Computed values

We ran r2SCAN on TiCo5 (space group Cmmm) and found that its average Bader charge of Ti is 1.38 e and its average Bader charge of Co is -0.28 e.
We ran r2SCAN+rVV10 shifted to the HSE06 gap on hexagonal Rb$_3$Sb (space group P6$_3$/mmc) and found that its computed blueshift of the absorption onset from the bandgap is 0.21 eV, its absorption threshold for vertical transitions at α = 10 μm⁻¹ is 1.84 eV, its linear absorption coefficient (direct transitions, 589 nm) is 28 per μm and its η$_{max}$ of an ideal 0.5 μm thick solar cell (direct transitions only) is 18.2 %.
We ran r2SCAN+U on Ba1 Mn2 O8 V2 (space group R$\bar{3}$) and found that its shortest V–O bond length is 1.66 Å, its shortest Mn–O bond length is 2.14 Å and its shortest Ba–O bond length is 3.00 Å.
When Rb2CrCl5·H2O (space group Pnma) is calculated with r2SCAN+U, the principal component of the electric field gradient at the rubidium site is 2.33 ×10²¹ V/m², the EFG asymmetry (Rb) is 0.38, the magnitude of the Rb quadrupole coupling constant is 7.53 MHz, the highest Rb NQR frequency is 3.86 MHz, the principal component of the electric field gradient at the chromium site is 1.32 ×10²¹ V/m² and the EFG asymmetry (Cr) is 0.05.
We ran r2SCAN on B2 Fr2 Hf1 O6 (space group R$\bar{3}$m) and found that its m$_e$* in the ab plane is 0.50 mₑ and its electron effective mass m$_e$* along the c direction is 0.45 mₑ.
We ran r2SCAN+rVV10 on CuC10N2H8I2Cl2 (space group P-1) and found that its principal component of the electric field gradient at the chlorine site is 12.0 ×10²¹ V/m², its EFG asymmetry (Cl) is 0.39, its magnitude of the Cl quadrupole coupling constant is 23.7 MHz and its highest Cl NQR frequency is 12.1 MHz.
When La2Mg4RuCu (space group Amm2) is calculated with r2SCAN, the small-sphere absorption in water over the 400–700 nm range is 21 μm²/μm³ and the small-sphere absorption in water over the 700–1350 nm range is 5.6 μm²/μm³.
We ran HSE06 on Cl4 F2 K2 Pd1 (space group I4/mmm) and found that its computed band gap is 2.34 eV.
When Lu5 O12 Ru2 (space group C2/m) is calculated with r2SCAN, the Lu 5d PDOS per atom integrated over occupied states is 1.2, the barycentre of the filled part of the Lu 5d band referenced to the valence band edge E$_v$ is -3.68 eV, the Lu 4f PDOS per atom integrated over occupied states is 14, the barycentre of the filled part of the Lu 4f band referenced to the valence band edge E$_v$ is -2.73 eV, the Ru 4d PDOS per atom integrated over occupied states is 5.8 and the barycentre of the filled part of the Ru 4d band referenced to the valence band edge E$_v$ is -4.61 eV.
When Cr1 P2 Se6 (space group R3) is calculated with HSE06, the computed band gap is 0.00 eV.
When Cs2 O6 P2 Ra1 (space group R$\bar{3}$m) is calculated with r2SCAN + SOC, the valence-band spin-splitting energy is 0.00 meV, the VB spin-splitting coefficient α is 0.00 eV Å, the SOC-induced conduction-band spin splitting is 0.00 meV and the conduction-band spin-splitting coefficient α is 0.00 eV Å.
We ran r2SCAN+rVV10 on Ba2 Bi2 Cu1 Pd1 (space group P$\bar{6}$m2) and found that its unscreened Drude ħω_p is 3.01 eV, its unscreened plasma energy (minimum over polarisation directions) is 0.25 eV, its first (lowest) plasmon energy is 10.25 eV, its solar absorptance of an opaque sample is 58 %, its daylight transmittance of a 10 nm film is 36 % and its bandwidth of hyperbolic dispersion is 0.29 eV.
We ran r2SCAN+rVV10 on Rb2KNaI4 (space group P2/m) and found that its shortest Na–I bond length is 3.32 Å, its shortest K–I bond length is 3.45 Å and its shortest Rb–I bond length is 3.57 Å.
We ran r2SCAN on La2 Pd1 Zn5 (space group Cmcm) and found that its L* (CIELAB colour) is 82, its CIELAB red-green coordinate a* is 1, its b* value is 7 and its metric chroma C*$_{ab}$ is 7.
We ran r2SCAN on Cr3 Ga1 Pd12 (space group P4/mmm) and found that its average Bader volume per Cr atom is 10.7 Å^3, its average Bader volume per Pd atom is 16.0 Å^3 and its average Bader volume per Ga atom is 11.9 Å^3.
When Cs2 Np1 S6 Y2 (space group C2/m) is calculated with r2SCAN+rVV10 shifted to the HSE06 gap, the index of refraction at 589 nm for light polarized perpendicular to the ab-plane is 2.05, the refractive index at 589 nm for light polarized at 3° to a is 2.19 and the refractive index at 589 nm nearly normal to the ac plane is 2.20.
We ran r2SCAN on Rh1 Sr1 Zn1 (space group P4/nmm) (remark: metallic, and in good metals electrons carry most of the heat) and found that its electron thermal conductivity k$_e$ at 300 K (WF law) is 42 W/(m·K), its ratio of bulk modulus to shear modulus is 1.62, its compressional wave velocity is 3.40 km s⁻¹, its speed of sound (transverse waves) is 1.98 km s⁻¹, its average sound velocity is 2.19 km s⁻¹, its Debye characteristic temperature is 228 K and its κ$_L$,min is 0.50 W/(m·K).
When Al5 Ca4 Sn1 Sr1 (space group P$\bar{6}$m2) is calculated with r2SCAN (remark: metallic, and in good metals electrons carry most of the heat), the ratio of bulk modulus to shear modulus is 1.70, the compressional wave velocity is 5.17 km s⁻¹, the speed of sound (transverse waves) is 2.97 km s⁻¹, the average sound velocity is 3.30 km s⁻¹, the Debye characteristic temperature is 331 K and the κ$_L$,min is 0.70 W/(m·K).
We ran r2SCAN on Ca5Ta4O15 (space group P-3m1) and found that its average Bader charge of Ca is 1.64 e, its average Bader charge of Ta is 2.99 e and its average Bader charge of O is -1.35 e.
We ran r2SCAN+rVV10 on Bi1 Cs2 Mg2 P1 (space group P4mm) and found that its E$_{form}$ is -0.69 eV per atom.
We ran r2SCAN on Cu4 Hf1 Si2 (space group P4$_2$/mnm) and found that its real part ε$_1$ of the complex permittivity for 633 nm light is 0.96 and its ε$_2$ at 633 nm is 15.
We ran r2SCAN on As4 Ni1 Pd3 Ti2 Zr1 (space group Pm) and found that its average Bader volume per Zr atom is 13.6 Å^3, its average Bader volume per Ti atom is 10.6 Å^3, its average Bader volume per Ni atom is 13.4 Å^3, its average Bader volume per Pd atom is 17.6 Å^3 and its average Bader volume per As atom is 20.3 Å^3.
We ran HSE06 on Y2WO6 (space group P212121) and found that its computed smallest direct band-gap energy E$_g$,dir is 4.86 eV and its computed band gap in the presence of spin-orbit coupling is 4.76 eV.
We ran r2SCAN on Ba2 Ge1 (space group Pnma) and found that its energy above hull (E$_{hull}$) is 0.0 meV/atom, its cohesive energy is 3.29 eV per atom and its density ρ is 4.92 g cm⁻³.
When Ca2 Na3 S6 Ta1 (space group C2/m) is calculated with r2SCAN, the shortest Ta–S bond length is 2.47 Å, the shortest Ca–S bond length is 2.79 Å and the shortest Na–S bond length is 2.81 Å.
When LaNi3Ga4 (space group P4/mmm) is calculated with r2SCAN, the compression modulus is 111 GPa.
When MgIn2F8 (space group C2/m) is calculated with r2SCAN, the average Bader charge of Mg is 1.80 e, the average Bader charge of In is 2.24 e and the average Bader charge of F is -0.78 e.
When PbHfCl6 (space group P-31c) is calculated with r2SCAN+rVV10, the average Bader charge of Pb is 1.36 e, the average Bader charge of Hf is 2.49 e and the average Bader charge of Cl is -0.64 e.
When B2 La3 P3 Rh2 (space group I4/mmm) is calculated with r2SCAN (remark: metallic, and in good metals electrons carry most of the heat), the ratio of bulk modulus to shear modulus is 2.30, the compressional wave velocity is 5.24 km s⁻¹, the speed of sound (transverse waves) is 2.75 km s⁻¹, the average sound velocity is 3.07 km s⁻¹, the Debye characteristic temperature is 340 K and the κ$_L$,min is 0.82 W/(m·K).
We ran r2SCAN on In5 Pd4 Rh1 (space group P4/mmm) and found that its J$_s$ is 0.012 T and its spin polarization at the Fermi level is 4 %.
We ran r2SCAN+rVV10 shifted to the HSE06 gap on Ho1 Pa1 Se4 (space group C2/m) and found that its refractive index extrapolated to infinite wavelength is 2.59, its ε$_{inf}$ is 6.70, its optical constant n at 589 nm is 2.91, its static electronic birefringence is 0.363, its birefringence Δn at 589 nm is 0.556 and its absorption threshold for vertical transitions at α = 1 μm⁻¹ is 2.24 eV.
We ran r2SCAN on Zr5Fe2Sb (space group I4/mcm) and found that its E$_{form}$ is -0.24 eV per atom.